orthorhombic BaPt₃As(110) surface (Cmcm), film thickness 10.9 Å; HSE06; theoretical energy band gap 0.00 eV